{"compound": "famatinite-type InGa3P4", "space_group": "I-42m", "system": "(102) surface", "method": "DFT-r2SCAN", "surface energy [J/m2]": 0.8}